Calculated properties

Calculations on CuInPd4 (C2/m, No. 12) with v2-sregTM yield an average DOS within approximately ±0.2 eV of the Fermi level of 0.420 states/eV per atom.
Calculations on a film with its surfaces parallel to the (100) planes of CaGa3Zn (thickness ≈ 8 Å, Mg substituted for the outermost Ca) with HSE06 hybrid DFT (remark: doubtful) yield an average DOS within approximately ±0.2 eV of the Fermi level of 0.286 states/eV per atom.
With HSE06 hybrid DFT, we obtain for the (110) facet of AlLa5Mg4 (P4/mmm, No. 123) (d_slab = 5.5 Å) an average DOS within approximately ±0.2 eV of the Fermi level of 1.068 states/eV per atom.
Calculations on the (100) facet of BiPd7Te2 (I4/mmm, No. 139) (d_slab = 8.7 Å) with DFT (PBEsol) yield an average DOS within approximately ±0.2 eV of the Fermi level of 0.483 states/eV per atom.
Calculations on a film with its surfaces parallel to the (100) planes of Hf4Se (thickness ≈ 8 Å, Zr substituted for the outermost Hf) with N12 yield an average DOS within approximately ±0.2 eV of the Fermi level of 1.193 states/eV per atom.
Calculations on the (001) facet of NiPt2 (I4_1/amd, No. 141) (d_slab = 17.1 Å) with r²SCAN+rVV10 yield an average DOS within approximately ±0.2 eV of the Fermi level of 1.087 states/eV per atom, a spin polarization around the Fermi energy of -57.56 % and a maximum local spin moment of 1.051 μ_B.
With HSE06 hybrid DFT, we obtain for the (0001) surface of Au2Sn3 (P63/mmc) (19.7 Å film) (remark: doubtful) an average DOS within approximately ±0.2 eV of the Fermi level of 0.345 states/eV per atom.
With DFT (PBEsol), we obtain for the (100) facet of FeNi5Pd2 (I4/mmm, No. 139) (d_slab = 9.1 Å) an average DOS within approximately ±0.2 eV of the Fermi level of 1.155 states/eV per atom, a spin polarization around the Fermi energy of -61.02 % and a maximum local spin moment of 3.010 μ_B.
Calculations on the (100) facet of Ag3Pt (I4/mmm, No. 139) (d_slab = 4.0 Å) with WC yield an average DOS within approximately ±0.2 eV of the Fermi level of 0.436 states/eV per atom.
With HISS, we obtain for a (110) film of La2Sc (about 10 Å thick) an average DOS within approximately ±0.2 eV of the Fermi level of 1.159 states/eV per atom.
Calculations on the (10-10) facet of Ga2GeRh2 (P-3m1, No. 164) (d_slab = 3.6 Å) with r²SCAN+D3(BJ)-ATM yield an average DOS within approximately ±0.2 eV of the Fermi level of 0.652 states/eV per atom.
With HISS, we obtain for the (11-20) facet of AlCoRhRu (P3m1, No. 156) (d_slab = 4.1 Å) an average DOS within approximately ±0.2 eV of the Fermi level of 0.228 states/eV per atom, a spin polarization around the Fermi energy of 47.99 % and a maximum local spin moment of 2.305 μ_B.
Calculations on a film with its surfaces parallel to the (110) planes of InPt2Sc (thickness ≈ 9 Å, Mg substituted for the outermost In) with MS0 (remark: doubtful) yield an average DOS within approximately ±0.2 eV of the Fermi level of 0.521 states/eV per atom.
Calculations on AgPt2Zn2 (P4/mbm, No. 127) with r²SCAN+SOC yield an average DOS within approximately ±0.2 eV of the Fermi level of 0.258 states/eV per atom.
With DFT (PBEsol), we obtain for AsCo2PSr (I4mm, No. 107) an average DOS within approximately ±0.2 eV of the Fermi level of 0.756 states/eV per atom, a spin polarization around the Fermi energy of 29.53 % and a maximum local spin moment of 0.281 μ_B.
With HSE06 hybrid DFT, we obtain for the (001) facet of Ca2O3Sc (Immm, No. 71) (d_slab = 19.7 Å) an average DOS within approximately ±0.2 eV of the Fermi level of 0.243 states/eV per atom.